Simulation summary

| Compound | Theory | Remark | Reaction energy for separately adsorbed reactants and products [eV] |
|---|---|---|---|
| surface reaction CHCHCCH(O)CH2CH2CC_ads → CHCHCCH(O)CH2CHCC_ads + H_ads on single-crystal Rh(100) | optB88-vdW//rev-vdW-DF2 | not checked against measurements | 0.59 |